Simulation summary

## Ni3Sn (P63/mmc, No. 194), uniaxially strained by +2.4% along [1-100]
BEEF-vdW results
lowest zone-center optical phonon frequency (negative if imaginary): 87.68 cm-1

## Sc2SiGeSe6 (R3, No. 146), -4.5% equibiaxial strain in (0001), other strain components zero
r2SCAN+D3(BJ) results
lowest zone-center optical phonon frequency (negative if imaginary): 92.10 cm-1

## PtAu3 (C2/m, No. 12), (001)-plane biaxial strain: +1.2%
SevenNet-l3i5 (machine-learned potential) results
lowest zone-center optical phonon frequency (negative if imaginary): 48.88 cm-1

## BaSr2I6 (R-3m, No. 166)
r2SCAN+rVV10 results
lowest zone-center optical phonon frequency (negative if imaginary): 15.21 cm-1